Calculated properties

Formula & Space group & Method & Computed band gap [eV] & experiment \\
\hline
Ta2O5 & I4/mmm & HSE06@PBE & 3.4 & Ta2O5 (phase not stated): band gap = 4.0 eV (n-type) \\